First-principles data

Task: estimate the HSE06 + SOC result for electrons in SiOF2 (Pnna).
Answer: maximum S²σ/τ at 300 K 3.2 ×10¹⁰ W/(m K² s), maximum S²σ/τ at 600 K 9.7 ×10¹⁰ W/(m K² s) and maximum S²σ/τ at 900 K 17 ×10¹⁰ W/(m K² s)

Q: What does r²SCAN and r²SCAN+rVV10 give for monoclinic AgSbSe$_3$Sr (No. 11)?
A: The highest polar LO phonon frequency is 197 cm^-1.

Task: estimate the r²SCAN+U result for rhombohedral C$_2$CaO$_6$V (No. 148).
Answer: O c-axis RMS displacement at 298 K 0.116 Å and O RMS displacement ⊥ c at 298 K 0.090 Å

Q: What does r²SCAN+U and HSE06 give for triclinic As$_2$CoCuO$_7$ (No. 1)?
A: The high-frequency dielectric constant is 3.54, the lattice contribution to the static dielectric constant is 7.38, the index of refraction is 1.88, the birefringence magnitude is 0.061, the reflectivity below the band gap is 0.093 and the electronic polarizability α$_e$ is 14.4 Å³ per formula unit.

Task: estimate the r²SCAN+rVV10 result for orthorhombic CdHg$_2$STe$_2$ (No. 36).
Answer: per cent change in a-axis length for a unit-cell volume change of 1 per cent 0.35, axial strain ε$_b$ (%) at a volume strain of 1% 0.36 and % change in c per 1% change in cell volume 0.29

Q: What does r2SCAN meta-GGA give for ErScS3 (Pnma)?
A: The electron Fröhlich coupling constant is 1.75, the electron polaron binding energy is 72 meV, the e⁻ polaron eff. mass is 1.6 m0, the hole–LO-phonon Fröhlich coupling α$_h$ is 1.37, the E$_{bind}$ of the hole polaron is 57 meV and the m* (hole polaron) is 0.78 m0.

Task: estimate the r2SCAN meta-GGA result for rhombohedral GeMgO$_{12}$S$_3$ (No. 161) (remark: signs depend on the cell's orientation).
Answer: ionic contribution to the electro-optic coefficient r$_{33}$ -0.09 pm/V, ionic contribution to the electro-optic coefficient r$_{51}$ -0.42 pm/V, ionic contribution to the electro-optic coefficient r$_{22}$ 0.09 pm/V and ionic contribution to the electro-optic coefficient r$_{13}$ 0.16 pm/V

Q: What does r2SCAN meta-GGA give for marcasite-type OsSb$_2$ (300 K)?
A: The frequency at 50% cumulative lattice thermal conductivity for 100 nm grains is 104 cm^-1 and the frequency at 90% cumulative lattice thermal conductivity for 100 nm grains is 170 cm^-1.